With HSE06, we obtain for the vacancy–P complex (v_Si–P_Si) in zircon-type HfSiO4 (remark: P_Si–v_Si(-3) may not be converged; P_Si–v_Si can rearrange into a lower defect; v_Si(-4) may not be converged; v_Si can rearrange into a lower defect) a complex binding energy for (P_Si–v_Si) (q = -3) from P_Si (q = +1) + v_Si (q = -4) (positive if bound) of 0.94 eV.
With r2SCAN, we obtain for the Li–Li complex (Li_Al–Li_Al) in AlN (remark: Li_Al–Li_Al(-4) may not be converged; Li_Al–Li_Al can rearrange into a lower defect) a (-3/-4) thermodynamic transition level above the valence band edge of 3.05 eV.